Computed values

WOCl3 adsorbed on W(110) was studied in rev-vdW-DF2, where its shortest bond from adsorbate W to surface W equals 2.60 Å, its shortest bond from adsorbate Cl to surface W equals 2.49 Å, its shortest bond from adsorbate O to surface W equals 1.97 Å, its longest W-Cl bond length within the adsorbate equals 2.43 Å and its W-O bond length within the adsorbate equals 1.88 Å.